DFT results

Cu$_{2}$Ni$_{3}$Y in No. 191, +0.75% biaxial strain in the (0001) plane; r2SCAN; volume 13.8 Å³ per atom